DFT results

Calculations on SrPt₅Ga₃ (Cmcm) with r2SCAN yield a zz component of the Sr electric-field-gradient tensor in its principal axis system of 0.45 ×10²¹ V/m², an asymmetry parameter η of the Sr EFG tensor of 0.89, a modulus of the strontium nuclear quadrupole coupling e²Qq/h of 3.35 MHz and a highest-frequency Sr NQR line of 0.520 MHz.

With r2SCAN, we obtain for KAuH (C2/m) a modulus of the hydrogen nuclear quadrupole coupling e²Qq/h of 0.065 MHz and a highest-frequency H NQR line of 0.049 MHz.